the aqueous cleavage of the Si-N bond of Si(CH2SiH3)(OH)2-NHSiH3 (a cluster model of SiCN) by OH⁻ with N(CH3)4⁺, 3 further explicit waters, etchant at 1 mol/L, its parts already together, associative path by ωB97M-V/SMD//B3LYP-D4 (remark: this method missed its lab check) → relative electronic energy of the pre-reactive complex (separated reactants set to zero) -82.9 kJ mol⁻¹, electronic energy of the first transition state (Si-O bond formation) relative to the separated reactants -31.8 kJ mol⁻¹, electronic energy of intermediate 1 (adduct) referenced to the infinitely separated reactants -64.1 kJ mol⁻¹, TS2 electronic energy (H transfer, vs. free reactants) -23.1 kJ mol⁻¹, electronic energy of the second intermediate (adduct) relative to the isolated reactants -35.0 kJ mol⁻¹, third-step (Si–N bond scission) transition-state electronic energy relative to the reactants at infinite separation -31.9 kJ mol⁻¹
Si etch reaction in which HF$_{2}$⁻(aq) accompanied by NH$_{4}$⁺(aq) cleaves the Si-Si bond of the model cluster SiHF$_{2}$-SiH$_{3}$, with 3 extra water molecules treated explicitly, 1 mol L⁻¹ preassembled etchant, via an associative pathway by ωB97M-V/SMD//B3LYP-D4 (remark: this method missed its lab check) → relative electronic energy of the pre-reactive complex (separated reactants set to zero) -34.1 kJ mol⁻¹, electronic energy of the first transition state (Si-F bond formation) relative to the separated reactants -33.7 kJ mol⁻¹, electronic energy of intermediate 1 (adduct) referenced to the infinitely separated reactants -61.2 kJ mol⁻¹, TS2 electronic energy relative to the reactant asymptote, Si-F formation with H transfer -35.3 kJ mol⁻¹, electronic energy of the second intermediate (adduct) relative to the isolated reactants -44.3 kJ mol⁻¹, electronic energy of the third transition state relative to the separated reactants (Si-Si breaks) -3.1 kJ/mol
the aqueous cleavage of the Si-Ge bond of Si(GeH3)(SiH3)(OH)-GeH3 (a cluster model of SiGe) by HF2⁻, 3 further explicit waters, etchant at 1 mol/L, associative path by ωB97M-V/SMD//B3LYP-D4 (remark: this method missed its lab check) → relative electronic energy of the pre-reactive complex (separated reactants set to zero) -44.2 kJ mol⁻¹, electronic energy of the first transition state (Si–F bond formation with 2 hydrogen transfers) with respect to the isolated reactants -8.1 kJ mol⁻¹, electronic energy of intermediate 1 (adduct) referenced to the infinitely separated reactants -33.2 kJ mol⁻¹, ΔE$_{el}$(separated reactants → IM2, bond broken and new group on the central atom) -22.3 kJ mol⁻¹, electronic energy of the third saddle point (H transfer) relative to the separated-reactant limit -19.1 kJ mol⁻¹, electronic energy of the product complex relative to the isolated reactants -136.8 kJ mol⁻¹
Zr–O scission in ZrO$_{2}$ by NH$_{2}$OH(aq) (attacking atom: O, cluster model: Zr(OH)$_{3}$-OZr(OH)$_{3}$), 3 added explicit waters, c(etchant) = 1 mol/L, via initial addition of the new group to the metal by ωB97M-V/SMD//B3LYP-D4 (remark: this method missed its lab check; includes the metal's uptake of water; the metal may hold too few waters; forms with a further bridge, which can be much lower, were left out) → relative electronic energy of the pre-reactive complex (separated reactants set to zero) -129.9 kJ mol⁻¹, electronic energy of the first transition state (Zr–O bond formation with hydrogen transfer) with respect to the isolated reactants -130.3 kJ mol⁻¹, electronic energy of the intermediate (bond intact, new non-water ligand on the metal) relative to separated reactants -169.5 kJ mol⁻¹, ΔE(TS2, Zr–O cleavage) relative to separated reactants -115.2 kJ mol⁻¹, electronic energy of the product complex relative to the isolated reactants -138.7 kJ mol⁻¹